First-principles data

Compound	Symmetry	Case	experiment	Functional	Remark	Result
Ta3V7Si6	P-62m	(10-12) surface plane	-	r²SCAN	-	γ_surf 2.41 J m-2
Hf2NbGe2	P4/mbm	(310) surface plane	-	r²SCAN	-	γ_surf 2.20 J m-2
SrCu2O2	I4_1/amd	-	optical gap = 3.3 eV (tetragonal, direct, approximate)	r2SCANh	-	calculated E_gap 2.91 eV
layered monoclinic germanium(IV) sulfide	-	-	density = 2.89 g/cm³ (high-temperature form, single crystal, measured density); GeS2 (phase not stated): cohesive energy = 3.63 eV per atom (heats of formation)	r2SCAN+rVV10	-	density 2.93 g/cm^3; energy relative to competing phases 8 meV per atom; atomization energy per atom 3.80 eV per atom
LaGeS3	P2_1/c	(011) surface plane	-	r2SCAN+rVV10	-	γ_surf 0.55 J m-2
Ti3Zn2O	P4_132	-	-	r2SCAN+rVV10	the magnetic order is undecided	largest local moment 0.30 μ_B; μ_0M 0.22 T; absolute spin polarisation at the Fermi level 39 %; energy change from FM to the most stable non-FM ordering 2 meV per magnetic atom
cobalt monotelluride (CoTe)	P6_3/mmc	-	-	r2SCAN+rVV10	-	total magnetic moment per atom 0.00 μB/atom
rubidium aluminate (RbAlO2)	Fd-3m	-	-	G0W0 with spin-orbit coupling	-	calculated E_gap 6.62 eV
Cu2ZnSiSe2S2	Pc	-	-	HSE	-	calculated E_g (direct) 2.46 eV; density 4.62 g/cm^3; energy relative to competing phases 13 meV per atom
LiTlCdSe3	Cm	-	-	r2SCAN+rVV10	-	cell volume per atom 27.2 Å3/atom
ScAl2Ge2	P-3m1	-	-	GGA-PBEsol	-	calculated E_gap 0.00 eV
Zr4Zn3	P6/mmm	-	-	r²SCAN	-	total magnetic moment per atom 0.00 μB/atom